PBE gives breathing pyrochlore Cr$_{4}$CuInS$_{8}$ a computed electronic band gap of 0.00 eV.